formula  space group  method  electron effective mass m* [mₑ]
monoclinic As1 Ge2 P3 Zn2  C2  DFT (LDA)  0.21